| formula | system | method | remark | result |
|---|---|---|---|---|
| reaction Hf(CH3O)(MeCp)* → Hf(CH3O)* + (MeCp)* on Si-terminated HfSi(210) (axes b < c < a) | - | harmonic transition-state theory on RPBE//rev-vdW-DF2 | DFT didn't follow the whole path | log10 of the forward rate constant in s⁻¹ (200 °C) -10.9; log10 of the forward rate constant in s⁻¹ (300 °C) -6.7; log10 of the forward rate constant in s⁻¹ (400 °C) -3.8; log10 of the backward rate constant in s⁻¹ (300 °C, per site at unit coverages) 8.3 |
| the reaction H2* → 2 H* on Si-terminated tetragonal WSi2(112) precovered with 9.6 N per nm² | 1.24 nm² cell | harmonic transition-state theory on RPBE//rev-vdW-DF2 | the surface itself rearranges; the layer rearranges into a lower form than its reference; the layer has a lower arrangement that the search missed; counts from the reactant's rearranged layer; the top may be too high, as its layer is in a higher form than the reactant's; may include a further rebuilding of the surface | log10 of the forward rate constant in s⁻¹ (200 °C) -5.1; log10 of the forward rate constant in s⁻¹ (300 °C) -2.4; log10 of the forward rate constant in s⁻¹ (400 °C) -0.4 |